Calculated properties

Co6 Nb5 Ta2(10-11) surface (space group R-3m, #166), 8.4 Å thick by HSE06 -> calculated bandgap energy 0.00 eV
rubidium calcium fluoride (space group P4/mbm, #127) by HISS+SOC -> calculated maximum bandgap in the neighbourhood of the Fermi energy 9.880 eV, calculated highest occupied to lowest unoccupied eigenvalue gap 9.880 eV [measured: RbCaF3 (Pm-3m): band gap = 10.9 eV]